Calculated properties

## monoclinic Bi<sub>4</sub>Te<sub>3</sub>Se<sub>3</sub> in No. 8, n-type conduction
r2SCAN+SOC results
remark: The undoped crystal's own electrons and holes change the coefficient by 10 μV/K or more up to 10¹⁸ per cm³ at 300 K, up to 10¹⁹ at 600 K and up to 10²⁰ at 900 K, and the second set's often at heavier doping and lower temperature too. Those values hang on the gap, and on giving electrons and holes the same relaxation time. r2SCAN usually makes a gap too narrow. HSE06 gives these bands a gap of 0.21 eV
900 K Seebeck coefficient when doped to 1e+18 carriers per cubic centimeter: -19 μV/K

## CaAl2Te4 in P4/nbm, electrons
r2SCAN+SOC results
900 K Seebeck coefficient when doped to 1e+21 carriers per cubic centimeter: -64 μV/K